{"compound": "one S atom on defective freestanding ML h-BN (single V_B)", "system": "transition-state structure for through-plane transport", "method": "HSE06-D3(BJ) on r2SCAN+rVV10 geometries", "net spin moment [μB]": 1, "calculated gap between the filled and empty levels at Γ (in a periodic sheet of 71 atoms) [eV]": 2.10}
{"compound": "orthorhombic Si2CN4 (silicon carbodiimide nitride)", "space_group": "No. 41", "system": "P_{i} center", "method": "r2SCAN", "remark": "the spin is unsure; a lower state may be missing", "unpaired electrons (charge +3)": 0.0, "unpaired electrons (charge +2)": 1, "unpaired electrons (charge +1)": 0.0, "unpaired electrons (charge 0)": 1, "unpaired electrons (charge -1)": 0.0, "unpaired electrons (charge -2)": 1}